P21/c Ba2Bi2O5(10-1) on R-3m Sb2Te3(0001) by r2SCAN+rVV10 with HSE06 band edges => valence band lineup (Ba2Bi2O5 measured from Sb2Te3) -0.218 eV, conduction band lineup (Ba2Bi2O5 measured from Sb2Te3) 2.30 eV
Immm CsS(011)/P63/mmc BN(0001) by r2SCAN+rVV10 with HSE06 band edges => valence band lineup (CsS measured from BN) 3.05 eV, conduction band lineup (CsS measured from BN) 0.236 eV